DFT results

4H-SiC [P63mc], B on Si's site next to interstitial F, in its lowest form at each charge | HSE06 (remark: the pair may not be bound; not checked against measurements) | relaxation volume at charge -2, Fermi level at the top of the valence band: 3.2 Å3 | trace of the relaxation volume tensor for q = -2, EF at the CBM: 2.4 Å3 | gradient of formation energy against tensile biaxial strain, (001) plane, charge -2, p-type limit (EF at VBM): -7 meV/% | strain derivative of the defect formation energy for uniaxial stress along [100] (tensile strain positive), charge state -2, EF at the VBM, minimum over defect orientations: -4 meV/% | strain coefficient of the formation energy (tension positive) for uniaxial loading along [100] with free lateral relaxation, most positive over orientations, charge -2, Fermi level at EV: -2 meV/%